formula, symmetry, system, method, remark, result
RhCo4, I4/m, -, r²SCAN, -, density of states within about 0.2 eV of the Fermi level 0.831 states/eV per atom; spin polarisation near the Fermi level -67.12 %; largest spin moment on one atom 1.942 μB
ZnCu3Ni4, "I4/mmm, #139", biaxially strained by -0.8% in the (100) plane, r²SCAN, "doubtful: the average over energy may be far from the value at the Fermi level itself, and can even change the other way", density of states within about 0.2 eV of the Fermi level 1.144 states/eV per atom
GaNiSc, "P-62m, #189", -1.5% strain applied along the [1-100] axis, vdW-DF2, doubtful, density of states within about 0.2 eV of the Fermi level 0.735 states/eV per atom
ZrSnSe4, "C2/m, #12", -, revTPSS, -, density of states within about 0.2 eV of the Fermi level 0.267 states/eV per atom